DFT results

Calculations on Cl at the symmetric Σ9 (221)[11̄0] tilt GB in W (bcc) (1.11 solute atoms per nm²) with r²SCAN (remark: this method missed its lab check) yield a segregation energy from its most stable site in bulk W (negative if bound) (most stable site) of -3.49 eV.